Within a learned potential, on slabs that it relaxed and DFT didn't, Sb$_{2}$SrZn (space group I4/mmm) is found to have a mean surface energy γ of the equilibrium morphology (slabs relaxed by ML force field, not by DFT) of 0.63 J m-2, an area fraction of the dominant facet family in the Wulff shape (MLIP-relaxed slabs, no DFT relaxation) of 45 %, a flatness of the Wulff polyhedron based on surface slabs relaxed only with a machine-learned force field of 1.06, a Wulff shape elongation (MLIP-relaxed slabs, no DFT relaxation) of 1 and a Wulff shape sphericity (MLIP-relaxed slabs, no DFT relaxation) of 0.93.